crystal & symmetry & theory & n$_a$(589 nm) & b-axis refractive index at 589 nm & refractive index n$_c$ at 589 nm & observed \\
\hline
orthorhombic ZnSrF$_4$ & #36 & r²SCAN shifted to the HSE06 gap & 1.49 & 1.48 & 1.49 & ZnSrF4 (I41/a): refractive index = 1.455 (at 589 nm, in the basal plane), refractive index = 1.446 (at 589 nm, along c) \\